DFT results

Within r2SCAN+rVV10 with PBEsol's Born charges and ε∞, NaTaO₃ perovskite ((111) film at -2% biaxial strain, space group P21/c, pseudocubic axes a ≤ b ≤ c, single domain at 0 K and fixed strain) (remark: this method missed its lab check; its force constants are noisier than usual; the soft mode is very sensitive to the pseudopotentials) is found to have a smallest principal static dielectric constant ε_s,min of 72.0, an intermediate principal component of the diagonalized static dielectric tensor of 79.5 and a largest eigenvalue of the static dielectric tensor of 106.